Computed values

formula; symmetry; theory; volume [Å³/atom]
KSeO4; P-1, No. 2; MACE-MPA-0 (machine-learned potential); 18
LaPtNi4; Cmmm; MACE-MPA-0 (machine-learned potential); 15
Ag3RbTe2; C2/m, No. 12; r²SCAN+D4; 35
PtI2Br; C2/c, No. 15; DFT (PBEsol); 31
ordered Cd0.25Zn0.75Te; Cm, No. 8; DFT (PBEsol); 29
ordered GaSe0.25S0.75; C2/m, No. 12; r²SCAN+D3(BJ)-ATM; 23
Al3AgY4; P4/mmm, No. 123; r2SCAN meta-GGA; 24
ordered Ba0.5Sr0.5Cd2; F-43m, No. 216; r2SCAN meta-GGA; 29
CaCsHF2; P4/mmm, No. 123; MS0; 19
Be3SeS2; C2/m; DFT-LDA; 16
Zn2HgTe3; P3m1, No. 156; DFT (PBEsol); 30
Zr3TaN; Pm-3m; r²SCAN+SOC; 18
ZnRh2Ge; Fm-3m, No. 225; r2SCAN meta-GGA; 13
InMg2NaSe4; I-42m, No. 121; r2SCAN meta-GGA; 28
AuVTi2; Ama2, No. 40; DFT (PBEsol); 15
Al2Cu2Ni; Cm, No. 8; MACE-MPA-0 (machine-learned potential); 12